DFT results

With DFT-HSE06, we obtain for oxygen-site sulfur in rutile-type iridium oxide (1/16 substitution) a density of states N(E) averaged over approximately EF ± 0.4 eV of 0.349 states/eV per atom.
Calculations on diiron silicide (P-3m1, no. 164) with PBEsol+DMFT yield a largest long-lived d-shell local moment in the paramagnetic state of 2.299 μ_B and a maximum equal-time d-shell moment of 2.571 μ_B.
With DFT-PBEsol, we obtain for a neutral tellurium vacancy defect (site 4 of 5) in CdHg2Zn2Te5 (Cm, no. 8) (30-atom simulation cell) a mean radial shift ⟨Δr⟩ of the defect's first neighbours (negative if inward) of -0.446 Å and a max. displacement of host atoms of 0.949 Å.
With DFT-r2SCAN, we obtain for cobalt-site rhodium (site 2 of 4) in ScHf2NbCo8 (R3m, no. 160) (1/24 substitution) a unit-cell edge length a of 4.783 Å, a lattice parameter c of 23.63 Å, an average bond length at the dopant site (6 nearest neighbors) of 2.491 Å and a ΔV_atom/V_atom of 1.039 %.
Calculations on Se substituting for S in MgZn3S4 (I-42m) (1 in 16) with MACE-MPA-0 (machine-learned potential) yield a ΔE_sub of 0.31 eV.
Calculations on palladium-site germanium in L12 PdCu3 (Pm-3m, no. 221) (1/8 substitution) with DFT-r2SCAN yield a unit-cell edge length a of 3.670 Å, an average bond length at the dopant site (12 nearest neighbors) of 2.588 Å and a ΔV_atom/V_atom of -0.218 %.
Calculations on the (101) face of Ca4SnP (P4/mmm, no. 123) (16.4 Å thick film) with DFT-HSE06 yield a density of states N(E) averaged over approximately EF ± 0.2 eV of 0.317 states/eV per atom.
With MS1, we obtain for the (001) face of Ru2CuAl3 (Pmma, no. 51) (12.6 Å thick film) a density of states N(E) averaged over approximately EF ± 0.2 eV of 0.576 states/eV per atom.
With PET-MAD-S 1.6 (machine-learned potential), we obtain for NiAs-type nickel polonide a C44 of 35.90 GPa, an isotropic Poisson ratio (VRH) of 0.343, a polycrystalline longitudinal sound velocity of 3.498 km s⁻¹, a speed of sound (shear waves, polycrystal) of 1.712 km s⁻¹ and a θD^el of 210.2 K.
Calculations on a neutral copper vacancy defect (4-fold site) in MgCu2O4 (Imma, no. 74) (28-atom cell, μi = μi(pure element)) with DFT (LDA) (remark: doubtful: it includes the strain energy of another functional's geometry) yield a defect formation energy of 4.27 eV.
Calculations on iron-site manganese in FePt5 (P-62m, no. 189) (1/6 substitution) with PET-OMat-S (machine-learned potential) yield a ΔE_sub of -0.48 eV.
Calculations on the (11-20) surface of Al2BP2As (P3m1) (9.2 Å film) with DFT-r2SCAN yield a γ_surf of 0.88 J m-2.
With HSE12s, we obtain for the (11-20) face of FrLuSe2 (R-3m, no. 166) (6.2 Å thick film) (remark: doubtful: it includes the strain energy of another functional's geometry) a γ_surf of 0.52 J m-2.
Calculations on In2GaNSb2 (P3m1, no. 156) with DFT-r2SCAN yield an atomic volume of 26.0 Å3/atom.
Calculations on ordered Zn4Al0.5Ga0.5 (C2/m, no. 12) with DFT-PBEsol yield a theoretical density of 7.009 g cm⁻³, a ⟨dNN⟩ of 2.672 Å, a unit-cell edge length a of 23.07 Å, a lattice parameter b of 2.765 Å, a lattice parameter c of 4.607 Å and a lattice angle β of the conventional cell of 92.24 degrees.
Calculations on Ge substituting for Bi in Ga2AsBi (I-42d) (6.25% Ge) with DFT-PBEsol yield a calculated ε(lowest unoccupied) − ε(highest occupied) of 0.000 eV.